DFT results

Re5RuN2 [P2/m]; r²SCAN; shear modulus μ: 216 GPa; Young's modulus (Y): 549 GPa
AgCu₂SbTe₄ [I4̄2m]; r²SCAN+rVV10; shear modulus μ: 18 GPa; Young's modulus (Y): 47 GPa
In₄PbBi₃ [I4/mcm]; r²SCAN+rVV10; shear modulus μ: 13 GPa; Young's modulus (Y): 35 GPa
NiIrGe₂ [Pmn2₁]; r²SCAN; shear modulus μ: 86 GPa; Young's modulus (Y): 220 GPa
NaZr₂N₃ [Immm]; PBEsol; shear modulus μ: 125 GPa; Young's modulus (Y): 306 GPa
Ti₂Ni₄Pd₅Zn [P4/mmm]; r²SCAN; shear modulus μ: 80 GPa; Young's modulus (Y): 212 GPa
RaCu9Al4 [I4/mcm]; r²SCAN; shear modulus μ: 44 GPa; Young's modulus (Y): 116 GPa
ordered K₀.₅Na₀.₅GaTi₂O₆ [P2₁/m]; r²SCAN+rVV10; shear modulus μ: 38 GPa; Young's modulus (Y): 97 GPa
NiReAsO₇ [P3̄]; r²SCAN+U+rVV10; shear modulus μ: 47 GPa; Young's modulus (Y): 115 GPa
full-Heusler Ru₂VGe; r²SCAN+rVV10; shear modulus μ: 124 GPa; Young's modulus (Y): 321 GPa
La₁₁Rh₄In₉ [Cmmm]; r²SCAN; shear modulus μ: 27 GPa; Young's modulus (Y): 70 GPa
IrBe₄Al [F4̄3m]; r²SCAN; shear modulus μ: 183 GPa; Young's modulus (Y): 417 GPa
Ti₄Pd₂₀AgAu₁₁In₄ [P1̄]; r²SCAN; shear modulus μ: 46 GPa; Young's modulus (Y): 125 GPa
LuBiO4 [P4/nbm]; r²SCAN+rVV10; shear modulus μ: 29 GPa; Young's modulus (Y): 82 GPa
NdOI [P4/nmm]; r²SCAN+rVV10; shear modulus μ: 24 GPa; Young's modulus (Y): 59 GPa
Th7Sb6F10 [P-6]; r²SCAN; shear modulus μ: 44 GPa; Young's modulus (Y): 108 GPa
Zr₅Co₄ [I4̄3m]; r²SCAN; shear modulus μ: 52 GPa; Young's modulus (Y): 136 GPa
Os₂Al₃ [I4/mmm]; r²SCAN; shear modulus μ: 131 GPa; Young's modulus (Y): 328 GPa
ScIrH₆ [R3̄m]; r²SCAN; shear modulus μ: 29 GPa; Young's modulus (Y): 78 GPa
BaSnS2 [P21/c]; r²SCAN; shear modulus μ: 15 GPa; Young's modulus (Y): 39 GPa
FeCo₂Be [Fm3̄m]; r²SCAN; shear modulus μ: 90 GPa; Young's modulus (Y): 235 GPa
Sc₃TiC₂ [Pmma]; r²SCAN; shear modulus μ: 63 GPa; Young's modulus (Y): 156 GPa
La₆TeO₁₂ [R3̄]; r²SCAN; shear modulus μ: 54 GPa; Young's modulus (Y): 143 GPa
BaPd₄Ge₁₂ [Im3̄]; r²SCAN; shear modulus μ: 10 GPa; Young's modulus (Y): 29 GPa